When cubic tantalum ruthenium arsenide (TaRuAs) (F-43m) is calculated with DFT-r2SCAN, the bulk elastic modulus is 207 GPa. We ran DFT-r2SCAN on cubic ordered Mo3Ge0.5Si0.5 (Pm-3) and found that its bulk elastic modulus is 259 GPa. When orthorhombic lanthanum chromium oxide (La2Cr3O12) (Fddd) is calculated with DFT-r2SCAN, the bulk elastic modulus is 62 GPa. When monoclinic yttrium manganese palladium oxide (Y2MnPdO6) (P2_1/c) is calculated with r2SCAN+U, the bulk elastic modulus is 187 GPa. We ran DFT-r2SCAN on tetragonal Ba-Mg-In-Al compound Ba2Mg3In4Al (P-4m2) and found that its bulk elastic modulus is 38 GPa. When Ca2ZnAsP (P21/m) is calculated with DFT-r2SCAN, the bulk elastic modulus is 56 GPa. We ran DFT-r2SCAN on rhombohedral Al2 Ba1 O7 Sb2 (R32) and found that its bulk elastic modulus is 61 GPa. When Nb2Ni2Rh (P4/mbm) is calculated with DFT-r2SCAN, the bulk elastic modulus is 233 GPa. We ran DFT-r2SCAN on ErPtAs (P63/mmc) and found that its bulk elastic modulus is 127 GPa. When triclinic (C4H10N2)(C6H6O2) (P-1) is calculated with r2SCAN+rVV10, the bulk elastic modulus is 17 GPa. We ran DFT-r2SCAN on tetragonal lanthanum palladium gold silicide (La2Pd3AuSi4) (P-4m2) and found that its bulk elastic modulus is 128 GPa. When monoclinic ordered YSn0.5Ge0.5 (P2_1/m) is calculated with DFT-r2SCAN, the bulk elastic modulus is 76 GPa. When rhombohedral magnesium tin sulfide (Mg2SnS) (R-3m) is calculated with DFT-r2SCAN, the bulk elastic modulus is 61 GPa. When monoclinic calcium zirconium oxide (CaZr4O9) (C2/m) is calculated with DFT-r2SCAN, the bulk elastic modulus is 154 GPa. We ran DFT-r2SCAN on orthorhombic cobalt tin sulfide (CoSnS) (Pmn2_1) and found that its bulk elastic modulus is 117 GPa. When monoclinic nickel cobalt telluride (NiCoTe4) (P2/m) is calculated with r2SCAN+rVV10, the bulk elastic modulus is 51 GPa. When hexagonal barium copper antimonide (BaCuSb) (P-6m2) is calculated with r2SCAN+rVV10, the bulk elastic modulus is 51 GPa. We ran DFT-r2SCAN on monoclinic Nb-Fe-Al compound NbFe3Al2 (C2/m) and found that its bulk elastic modulus is 123 GPa. When rhombohedral sodium gadolinium selenide (NaGdSe2) (R-3m) is calculated with r2SCAN+rVV10, the bulk elastic modulus is 43 GPa. When tetragonal barium iridium hydride (Ba2IrH5) (I4mm) is calculated with DFT-r2SCAN, the bulk elastic modulus is 39 GPa. We ran DFT-r2SCAN on hexagonal Sc-Zn-Ga compound ScZnGa (P-6m2) and found that its bulk elastic modulus is 91 GPa. We ran DFT-r2SCAN on cubic Ti-Cr-Fe-Ga compound TiCrFeGa (F-43m) and found that its bulk elastic modulus is 143 GPa. When monoclinic sodium hafnium vanadium fluoride (NaHf2VF11) (C2/m) is calculated with r2SCAN+U, the bulk elastic modulus is 72 GPa. When tetragonal scandium bismuth antimonide (Sc4BiSb3) (I4/mmm) is calculated with r2SCAN+rVV10, the bulk elastic modulus is 71 GPa. We ran DFT-r2SCAN on tetragonal Ni-Au-Zn compound NiAuZn2 (P4/mmm) and found that its bulk elastic modulus is 151 GPa. When monoclinic Sr-Pt-Cu compound Sr3Pt2Cu4 (C2/m) is calculated with DFT-r2SCAN, the bulk elastic modulus is 65 GPa. When hexagonal Ge1 Sb3 Zr5 (P6_3/mcm) is calculated with DFT-r2SCAN, the bulk elastic modulus is 121 GPa. We ran DFT-r2SCAN on cubic Ca-Au-Bi compound CaAu2Bi (Fm-3m) and found that its bulk elastic modulus is 72 GPa. We ran DFT-r2SCAN on ScNiPtCu (Pmmm) and found that its bulk elastic modulus is 168 GPa. We ran r2SCAN+rVV10 on hexagonal Yb-Au-Bi compound YbAuBi (P6_3mc) and found that its bulk elastic modulus is 63 GPa. When SmCu4Al8 (I4/mmm) is calculated with DFT-r2SCAN, the bulk elastic modulus is 113 GPa. When Ti6RhPd5 (Immm) is calculated with DFT-r2SCAN, the bulk elastic modulus is 171 GPa.